transition-state theory on RPBE//r²SCAN+rVV10 gives the etch step (*O)2SiF2 + H2(g) → (*O)SiHF2 + *OH (H2 breaking the Si-O back bond; once the site has reacted with 1 HF) on amorphous SiO2 with a surface OH concentration of 4.1 × 10¹⁴ cm⁻² (Si site with initial bond lengths Si-F 1.57, 1.58 Å and Si-O 1.60, 1.61 Å, breaking the 1.61 Å bond, 1.45 nm² cell) (remark: r2SCAN+rVV10 missed its lab check on barriers; one patch of a glass that a learned potential made; one site of one small amorphous model; the surface is metastable, as it has a lower form) a log10 of the rate of crossing the barrier in s⁻¹ (from the gas at 1 Torr, per free site, 25 °C) of -39.0, a log10 of the rate of crossing the barrier in s⁻¹ (from the gas at 1 Torr, per free site, 250 °C) of -20.6 and a log10 of the rate of crossing the barrier in s⁻¹ (from the gas at 1 Torr, per free site, 600 °C) of -10.8.
PBE0-D3(BJ) gives the gas-phase reaction Y(tBu)3 → YH(tBu)2 + Me2C=CH2 (remark: not checked against measurements) a reaction enthalpy at 298 K of 101.6 kJ/mol and a reaction entropy at 298 K and 1 bar of 192 J/(mol K).